| Formula | Space group | Case | Theory | Remark | Result |
|---|---|---|---|---|---|
| reaction H2* → 2 H* on Ru(0001) precovered with 2.9 tmm per nm² | - | 1.02 nm² cell, tmm: trimethylenemethane | r²SCAN+rVV10//rev-vdW-DF2 | the same calculation in rev-vdW-DF2 missed its lab check on clean surfaces' barriers | activation barrier for the back reaction starting from separately adsorbed products 0.65 eV; energy of the activated complex relative to the reactant in the gas phase -0.40 eV; TS energy shift, covered minus clean surface, gas-referenced 0.27 eV |
| V_O defect in amorphous In-Ga-Zn oxide, In/Ga/Zn = 3/1/2 | - | N = 168 atoms, sample 6, E$_F$ − E$_{CBM}$ = 0, with respect to ½O$_2$ | HSE06 (relaxed in HSE06) | a learned potential made the glass; not checked against measurements | formation energy E^f[X^q] of the lowest-energy site, q = +2 1.68 eV |
| wurtzite Al0.75Sc0.25N with La on 8.33% of the cation sites | - | (0001) film at +3% biaxial strain, one quasi-random Al32Sc12La4N48 cell | DFT-LDA | not checked against measurements | static dielectric constant perpendicular to c at fixed strain 11.71; κ$_{33}$ (static, fixed strain) 18.78 |
| Al$_2$O$_3$ in the amorphous state | - | reaction Al-O + NH3 → Al-NH2 + H-O of one molecule with one Al-O bond, attack at the Al of one AlO4 unit, 1.77 Å bond taken as typical, leaving O shared by 3 Al at 115° and 118° to this bond | PBE0-D3(BJ) on r²SCAN+rVV10 geometries | a learned potential made the glass | theoretical supercell bandgap at the Γ point prior to insertion of the molecule 6.23 eV; theoretical cell bandgap at the Γ point with the molecule adjacent, prior to reaction 6.31 eV |
| amorphous InGaZnO$_4$ with a low mass density of 5.53 g cm⁻³ | - | O atom (neighbours Ga at 1.83 Å (which has 4 O), Ga at 1.83 Å (4 O), In at 2.08 Å (5 O)), sample 4, generated by quenching, no defect introduced, smeared by 1 eV, energy axis anchored to the peak position measured for ZnO | LAK with a full core hole on r²SCAN geometries | not checked against measurements; a learned potential made the glass | cross section at the 1st of 3 maxima in the O K-edge NEXAFS spectrum 1.07 Mb; O K-edge XAS intensity at the top of peak 2 of 3 (as a cross section) 1.10 Mb; O K-edge absorption cross section at the 3rd of 3 peaks 0.33 Mb |
| gas-phase reaction MoOF4 + SiH(NH2)3 → MoH(OSi(NH2)3)F4 | - | second reactant: a molecular model of a hydride on nitride; surface modeled: silicon nitride | ωB97X-D3(BJ) (ωB97X-V for some structures) | the new group bends back onto the metal, which a surface may not allow | reaction entropy ΔS$_r$ (298 K, 1 bar) -190.5 J/(mol K); reaction zero-point energy change ΔE$_{ZPE}$ 11.7 kJ mol⁻¹ |
| pristine GaN(10-10) surface | - | reaction SiMe3(NMe2) → SiMe3* + NMe2* (dissociative adsorption), periodic surface cell, 0.99 nm² | HSE06-D3(BJ)//r²SCAN+rVV10 | not checked against measurements | adsorption energy of the reactant before it reacts (negative values mean binding) -1.85 eV; reaction energy relative to the separated reactants -2.45 eV |
| tetragonal (P42/nmc) HfO2 with La on 6.25% of the cation sites, compensating vacancies on 1.56% of the O sites and uncompensated vacancies on 1.56% of the O sites | - | stress-free, one quasi-random Hf30La2O62 cell | DFT (PBEsol) | not checked against measurements; the tetragonal cell is distorted, and is tetragonal only on average | one third of the trace of the optical dielectric tensor 5.31 |
| TaSi2 | P6222 | Ta vacancy | RPBE | the same calculation in r2SCAN missed its lab check on diffusion in compounds | effective defect formation energy in the stoichiometric compound at 300 °C 1.77 eV |
| Mg/Hf co-doped zinc-blende AlN (25% Mg and 25% Hf, as fractions of cation sites) | - | 0 GPa, Al$_{24}$Mg$_{12}$Hf$_{12}$N$_{48}$ quasirandom supercell, single configuration | HSE06 on r²SCAN+rVV10 geometries | this method missed its lab check | theoretical band gap (counting any defect levels) 2.49 eV |
| reaction Cu(hfac)(vtms)(g) + 3 Al(CH3)3(g) → CuAl2(s) + Al(hfac)(CH3)2(g) + vtms(g) + 7/8 CH3CCH(g) + 35/8 CH4(g) | - | hfac: hexafluoroacetylacetonate, vtms: vinyltrimethylsilane, SiC5H12 | ωB97M-V with measured sublimation enthalpies and rev-vdW-DF2's formation energy of the solid | this method missed its lab check | ΔH(298 K) of reaction -2.58 eV |
| NbN | P-6m2 | H$_\text{i}$, ground-state configuration, H adjacent to 3 Nb and 6 N, H$_2$ gas as the H reservoir | r²SCAN+rVV10 on rescaled r²SCAN geometries | not checked against measurements | solution energy E$_{sol}$ excluding zero-point energy 0.60 eV; energy of dissolution (r2SCAN ZPVE included) 0.76 eV |